DFT results

Si_Hf + V_O complex at the (100)-plane 180° domain wall in Pca2₁ orthorhombic HfO₂, tetragonal distortion reversed and polar layers not offset, charge 0, defect at fractional (0, 0, 0) and (0.25, -0.25, 0.25) of the non-polar parent cell, 3-coordinate O site, areal density one defect per 51 Å² of wall
functional: LDA on r²SCAN+rVV10 geometries
remark: not checked against measurements; the defect partly reverses its neighbours
energy difference between the two domains (absolute value): 0.023 eV